{"formula": "amorphous-phase In2O3", "case": "H atom (neighbours In at 1.90 Å (which has 5 O), In at 2.07 Å (5 O), In at 2.35 Å (5 O); nearest O at 2.79 and 2.80 Å) at an O vacancy holding two H (charge 0; as two H on metals; the missing O was bonded to 4 In; nearest metals In at 2.0 Å, In at 2.2 Å, In at 2.3 Å, In at 2.6 Å and In at 3.7 Å)", "xc": "LAK on r2SCAN geometries", "remark": "such values missed their lab check, which had only other elements; a learned potential made the glass", "²H NMR quadrupolar coupling parameter C_Q [MHz]": 0.053, "asymmetry parameter of the nuclear quadrupole interaction": 0.25}
{"formula": "amorphous In-Ga-Zn oxide (In:Ga:Zn = 3:1:2)", "case": "H atom (of a hydroxyl; nearest O at 0.970 and 2.47 Å; its O has Zn at 2.02 Å (which has 4 O), In at 2.13 Å (5 O), In at 2.38 Å (5 O)) at interstitial H (charge +1; as a hydroxyl; nearest metals Zn at 2.5 Å, In at 2.5 Å, Zn at 2.7 Å, In at 2.8 Å and Ga at 3.5 Å)", "xc": "LAK on r2SCAN geometries", "remark": "such values missed their lab check, which had only other elements; a learned potential made the glass; includes a lasting rearrangement of the glass", "²H NMR quadrupolar coupling parameter C_Q [MHz]": 0.287, "asymmetry parameter of the nuclear quadrupole interaction": 0.05}
{"formula": "melt-quenched amorphous InGaZnO4 (quench rate 3 K/ps)", "case": "H atom (neighbours Ga at 1.53 Å (which has 3 O); nearest O at 2.48 and 2.49 Å) at an O vacancy holding one H (charge -1; as H on metal; the missing O was bonded to 3 Ga; nearest metals Ga at 1.9 Å, Ga at 2.4 Å, Ga at 2.5 Å, Ga at 2.7 Å and Zn at 3.4 Å)", "xc": "HSE06 on r2SCAN geometries", "remark": "such values missed their lab check, which had only other elements; a learned potential made the glass; it may ionize in a larger cell; metals trap two of the electrons, and in HSE06 such forms are almost never as stable as charge +1", "²H NMR quadrupolar coupling parameter C_Q [MHz]": 0.091, "asymmetry parameter of the nuclear quadrupole interaction": 0.04}
{"formula": "indium gallium oxide (amorphous, 1 In per 5 Ga)", "case": "H atom (neighbours Ga at 1.62 Å (which has 4 O); nearest O at 2.63 and 2.84 Å) at an O vacancy holding one H (charge +1; as H on metal; the missing O was bonded to 1 In and 2 Ga; nearest metals Ga at 1.8 Å, In at 2.2 Å, Ga at 2.3 Å, Ga at 3.4 Å and Ga at 3.7 Å)", "xc": "LAK on r2SCAN geometries", "remark": "such values missed their lab check, which had only other elements; a learned potential made the glass", "²H NMR quadrupolar coupling parameter C_Q [MHz]": 0.066, "asymmetry parameter of the nuclear quadrupole interaction": 0.13}
{"formula": "gallium zinc oxide (amorphous, 5 Ga per 1 Zn)", "case": "H atom (of a hydroxyl; nearest O at 1.044 and 1.41 Å; its O has Ga at 1.84 Å (which has 4 O), Ga at 1.89 Å (5 O)) at interstitial H (charge +1; as a hydroxyl; nearest metals Ga at 2.3 Å, Ga at 2.4 Å, Zn at 2.4 Å, Ga at 2.7 Å and Ga at 2.8 Å)", "xc": "DFT-r2SCAN", "remark": "such values missed their lab check, which had only other elements; a learned potential made the glass", "²H NMR quadrupolar coupling parameter C_Q [MHz]": 0.111, "asymmetry parameter of the nuclear quadrupole interaction": 0.12}
{"formula": "indium zinc oxide (amorphous, 1 In per 1 Zn)", "case": "H atom (neighbours Zn at 1.63 Å (which has 3 O), Zn at 1.76 Å (3 O); nearest O at 2.66 and 2.71 Å) at an O vacancy holding one H (charge +1; as H on metal; the missing O was bonded to 1 In and 3 Zn; nearest metals Zn at 1.9 Å, Zn at 2.0 Å, Zn at 2.1 Å, Zn at 2.7 Å and In at 3.0 Å)", "xc": "HSE06 on r2SCAN geometries", "remark": "such values missed their lab check, which had only other elements; a learned potential made the glass; includes a lasting rearrangement of the glass", "²H NMR quadrupolar coupling parameter C_Q [MHz]": 0.073, "asymmetry parameter of the nuclear quadrupole interaction": 0.24}
{"formula": "amorphous-phase Ga2O3", "case": "H atom (neighbours Ga at 1.62 Å (which has 4 O), Ga at 1.70 Å (4 O); nearest O at 2.36 and 2.55 Å) at an O vacancy holding one H (charge -1; as H on metal; the missing O was bonded to 3 Ga; nearest metals Ga at 1.6 Å, Ga at 1.9 Å, Ga at 2.4 Å, Ga at 3.2 Å and Ga at 3.5 Å)", "xc": "HSE06 on r2SCAN geometries", "remark": "such values missed their lab check, which had only other elements; a learned potential made the glass; metals trap two of the electrons, and in HSE06 such forms are almost never as stable as charge +1", "²H NMR quadrupolar coupling parameter C_Q [MHz]": 0.093, "asymmetry parameter of the nuclear quadrupole interaction": 0.31}
{"formula": "amorphous In-Ga-Zn oxide (In:Ga:Zn = 2:2:1)", "case": "H atom (neighbours Zn at 1.76 Å (which has 5 O), In at 1.83 Å (5 O); nearest O at 2.23 and 2.40 Å) at interstitial H (charge -1; as H on metal; nearest metals Zn at 1.8 Å, In at 1.8 Å, Ga at 2.5 Å, Ga at 3.1 Å and In at 3.2 Å)", "xc": "LAK on r2SCAN geometries", "remark": "such values missed their lab check, which had only other elements; a learned potential made the glass; usually not the lowest form at this charge", "²H NMR quadrupolar coupling parameter C_Q [MHz]": 0.053, "asymmetry parameter of the nuclear quadrupole interaction": 0.63}
{"formula": "amorphous In-Ga oxide (In:Ga = 3:1)", "case": "H atom (neighbours Ga at 1.69 Å (which has 3 O), In at 1.99 Å (5 O); nearest O at 2.73 and 2.76 Å) at an O vacancy holding one H (charge +1; as H on metal; the missing O was bonded to 2 In and 2 Ga; nearest metals Ga at 2.0 Å, In at 2.1 Å, Ga at 2.3 Å, In at 2.7 Å and Ga at 3.3 Å)", "xc": "LAK on r2SCAN geometries", "remark": "such values missed their lab check, which had only other elements; a learned potential made the glass", "²H NMR quadrupolar coupling parameter C_Q [MHz]": 0.069, "asymmetry parameter of the nuclear quadrupole interaction": 0.23}
{"formula": "amorphous indium gallium zinc oxide with an atomic ratio of In:Ga:Zn = 4:2:3", "case": "H atom (neighbours Ga at 1.58 Å (which has 3 O); nearest O at 2.52 and 2.66 Å) at an O vacancy holding one H (charge -1; as H on metal; the missing O was bonded to 1 In, 1 Ga and 2 Zn; nearest metals In at 1.4 Å, In at 2.1 Å, In at 2.1 Å, Zn at 3.0 Å and Ga at 3.4 Å)", "xc": "HSE06 on r2SCAN geometries", "remark": "such values missed their lab check, which had only other elements; a learned potential made the glass; metals trap two of the electrons, and in HSE06 such forms are almost never as stable as charge +1", "²H NMR quadrupolar coupling parameter C_Q [MHz]": 0.067, "asymmetry parameter of the nuclear quadrupole interaction": 0.07}
{"formula": "amorphous indium gallium zinc oxide with an atomic ratio of In:Ga:Zn = 1:2:1", "case": "H atom (neighbours Zn at 1.67 Å (which has 3 O), Ga at 1.86 Å (5 O); nearest O at 2.45 and 2.55 Å) at interstitial H (charge -1; as H on metal; nearest metals Zn at 1.7 Å, Ga at 1.9 Å, Ga at 2.5 Å, Ga at 2.8 Å and Zn at 3.1 Å)", "xc": "DFT-r2SCAN", "remark": "such values missed their lab check, which had only other elements; a learned potential made the glass; usually not the lowest form at this charge; includes a lasting rearrangement of the glass", "²H NMR quadrupolar coupling parameter C_Q [MHz]": 0.051, "asymmetry parameter of the nuclear quadrupole interaction": 0.31}
{"formula": "amorphous In-Ga oxide (In:Ga = 1:1)", "case": "H atom (neighbours In at 1.79 Å (which has 4 O); nearest O at 2.71 and 2.72 Å) at an O vacancy holding one H (charge -1; as H on metal; the missing O was bonded to 3 In; nearest metals In at 1.7 Å, In at 1.9 Å, In at 2.4 Å, Ga at 3.4 Å and In at 3.4 Å)", "xc": "LAK on r2SCAN geometries", "remark": "such values missed their lab check, which had only other elements; a learned potential made the glass; metals trap two of the electrons, and in HSE06 such forms are almost never as stable as charge +1", "²H NMR quadrupolar coupling parameter C_Q [MHz]": 0.050, "asymmetry parameter of the nuclear quadrupole interaction": 0.19}